r2SCAN meta-GGA gives LaYMg14 in Amm2, No. 38 a cell volume per atom of 24.7 Å^3/atom.